Computed values

Formula, Functional, Total magnetic moment per atom [μ_B/atom]
defect chalcopyrite ZnAl2Te4, r2SCAN, 0.0